Simulation summary

We ran DFT (PBEsol) on Cs2MgI4 (I4/mmm) and found that its static dielectric constant is 9. We ran r2SCAN meta-GGA on LiTlZrF₆ (P312) ((0001) plane strained biaxially by -3%) and found that its static dielectric constant is 9. We ran DFT (PBEsol) on Ca₂V₂O₇ (calcium pyrovanadate) (P1̄) (+3% axial strain in the [010] direction) and found that its static dielectric constant is 15. When LaCuO₃ (Ama2) is calculated with DFT (PBEsol) (remark: doubtful), the static dielectric constant is 15. We ran r2SCAN meta-GGA on YOF (yttrium oxyfluoride) (P4/nmm) and found that its static dielectric constant is 22. We ran r2SCAN meta-GGA on Ga2Al3P4As (Imm2) (+2.4% biaxial strain in the (010) plane) and found that its static dielectric constant is 11. When K2YO6Br (Fm-3m) is calculated with DFT (PBEsol) (remark: doubtful), the static dielectric constant is 17. When CdInGaSe₂Te₂ (C2) (-2.4% axial strain in the [001] direction) is calculated with r2SCAN meta-GGA, the static dielectric constant is 11. We ran DFT (PBEsol) on YSc₅WO₁₂ (P1) ((001) plane strained biaxially by -1%) and found that its static dielectric constant is 27. When Cs2HOCl (P21/m) is calculated with DFT (PBEsol), the static dielectric constant is 8. When Ba2Se5S (C2) is calculated with r2SCAN meta-GGA (remark: doubtful), the static dielectric constant is 10. When HfZr2TiO8 (P-42m) (+1% biaxial strain in the (100) plane) is calculated with r2SCAN meta-GGA, the static dielectric constant is 30. When Na₂SrSiO₄ (I4̄2m) is calculated with DFT (PBEsol), the static dielectric constant is 20. When ordered SrBr₁.₇₅Cl₀.₂₅ (Pm) is calculated with DFT (PBEsol), the static dielectric constant is 6. When Li2TlGaSe4 (I-4) is calculated with r2SCAN meta-GGA, the static dielectric constant is 10. We ran r2SCAN meta-GGA on ZnGeO₃ (zinc metagermanate) (C2/c) and found that its static dielectric constant is 11. When CsCl-type KH (Pm-3m) (+2.4% biaxial strain in the (001) plane, other dimensions held) is calculated with DFT-LDA, the static dielectric constant is 11. We ran DFT (PBEsol) on ordered Hf₀.₇₅Ti₀.₂₅O₂ (C2/m) and found that its static dielectric constant is 80. When Ga₂In₅P₇ (Imm2) is calculated with DFT (PBEsol) (remark: doubtful), the static dielectric constant is 14. When SrYAgS3 (Cmcm) is calculated with DFT (PBEsol), the static dielectric constant is 18. When Be4S3O (P-43m) is calculated with AM05, the static dielectric constant is 8. When SrCaAlNbO6 (F-43m) is calculated with AM05, the static dielectric constant is 122. When LaBiO₃ (R3̄) (at 2 GPa) is calculated with r2SCAN meta-GGA, the static dielectric constant is 27. When NaBi2TaO6 (R3) (+1.5% biaxial strain in the (10-10) plane) is calculated with r2SCAN meta-GGA, the static dielectric constant is 28. When CsIS₂O (Cm) is calculated with r2SCAN meta-GGA, the static dielectric constant is 8. When alpha-PbBiVO₅ (-1% axial strain in the [001] direction) is calculated with DFT (PBEsol), the static dielectric constant is 24. We ran DFT (PBEsol) on delafossite copper gallium oxide (R3̄m) and found that its static dielectric constant is 11. We ran r2SCAN meta-GGA on Cs₂LiAlF₆ (P3̄m1) and found that its static dielectric constant is 7. We ran r2SCAN meta-GGA on double perovskite MgLa₂GeO₆ and found that its static dielectric constant is 26. When KCaIrH₆ (F4̄3m) is calculated with DFT-LDA, the static dielectric constant is 10. We ran r2SCAN meta-GGA on CsKRb2Mg4P4 (I4mm) and found that its static dielectric constant is 10. When Sc2InYN4 (R-3m) is calculated with DFT (PBEsol), the static dielectric constant is 52.